Computed values

Sc3CoAl3Ge2 (P-62m) | r2SCAN meta-GGA | E_form: -0.8 eV per atom
In2Cu2NiAuZr2 (P-4m2, No. 115) | HSE06 hybrid DFT (remark: doubtful: it includes the strain energy of another functional's geometry) | E_form: -0.4 eV per atom
AgSe2O5 (C2/c, No. 15) | rev-vdW-DF2 | E_form: -0.7 eV per atom
Ir2CoMn13 (P4/mmm, No. 123) | MACE-MPA-0 (machine-learned potential) | E_form: -0.1 eV per atom
Cu5NiCo2 (C2/m, No. 12) | PET-OMat-S (machine-learned potential) | E_form: 0.1 eV per atom
Ni4Ag5 (I4/mmm, No. 139) | PET-OMat-S (machine-learned potential) | E_form: 0.1 eV per atom
ordered ZrSi0.5Ge0.5O4 (I-4m2, No. 119) | TPSS | E_form: -2.9 eV per atom
YTi3N4 (P63/mmc) | r2SCAN+SOC | E_form: -1.9 eV per atom
Pd7Pt3Fe2 (C2/m, No. 12) | HSE06 hybrid DFT | E_form: -0.3 eV per atom
La2RhCd4Ge2 (I4/mmm) | MACE-MPA-0 (machine-learned potential) | E_form: -0.4 eV per atom
Al3Mn2RhHf3 (P-62m, No. 189) | r2SCAN+rVV10 | E_form: -0.5 eV per atom
Be2KBO3H2 (R32, No. 155) | SevenNet-l3i5 (machine-learned potential) (remark: doubtful: it relaxed to a cell whose proportions differ from the given one's by over 8%) | E_form: -1.8 eV per atom